Computed values

Compound & Theory & Remark & VBO [eV] & ΔE_c [eV] \\
\hline
cation-initiated AlSb on AlGa3Sb4 under −0.6% strain & VASP (PBE) & positive if it keeps its carrier in the second material & 0.256 & 0.492 \\
layer of AlP on +1%-strained Si3Ge, starting with the anion plane & our DFT code (LDA) & positive if it keeps its carrier in the second material & 0.629 & 0.413 \\
GaInP2 on Ge at +1% strain, cation first & VASP (LAK) & positive if it keeps its carrier in the second material & 1.03 & 0.245 \\
AlGaP2/Ge heterojunction with cation–Ge interface bonds and −1% strain in the Ge & VASP (PBE) & positive if it keeps its carrier in the second material & 1.36 & -0.0838 \\
cation-initiated Al3InAsSb3 on AlGa3Sb4 under +0% strain & VASP (LAK) & positive if it keeps its carrier in the second material & 0.317 & -0.128 \\
cation-initiated InP on InAs under −2% strain & VASP (PBE) & positive if it keeps its carrier in the second material & 0.379 & 0.510 \\
cation-initiated InAs on In2PAs under +1.5% strain & our DFT code (r2SCAN) & positive if it keeps its carrier in the second material & -0.0749 & -0.269 \\
cation-initiated Al4AsSb3 on In2PAs under +0.9% strain & our DFT code (LDA) & positive if it keeps its carrier in the second material & -0.149 & 0.901 \\
cation-initiated CdS on Ga3InAs4 under +1% strain & VASP (LAK) & positive if it keeps its carrier in the second material & 1.67 & -0.523 \\